Within DD-PBE0 on HSE06 geometries, the Mn_Ga–V_N center in wurtzite gallium nitride (#186) (charge -1, spin 2, about C1 symmetry, nucleus: Ga with 3 N at 1.97 to 2.02 Å, 2.76 Å from the atom with the most spin) (remark: may be spin-contaminated; the isotropic part lacks core polarization) is found to have an isotropic hyperfine parameter a(⁶⁹Ga) of -366 MHz and a b(⁶⁹Ga) (axial hf term, A∥ = a + 2b) of -10.3 MHz.
Mg on Ga's site next to N on O's site in beta-Ga2O3 (C2/m) (charge +3, spin 1/2, on the O site with 3 Ga at a mean 1.91 Å and the Ga site with 6 O at a mean 2.00 Å, about C1 symmetry, nucleus: Ga with 3 O at 1.78 to 1.81 Å and 1 N at 2.17 Å, 2.17 Å from the atom with the most spin) was studied in PBEsol on HSE06 geometries (remark: the isotropic part lacks core polarization), where its isotropic hyperfine parameter a(⁶⁹Ga) equals -16.8 MHz and its b(⁶⁹Ga) (axial hf term, A∥ = a + 2b) equals 3.91 MHz.